formula	symmetry	system	method	electron affinity χ [eV]
chalcopyrite CuBSe₂(110) surface	I4̄2d	9.3 Å film	GGA-PBEsol	4.0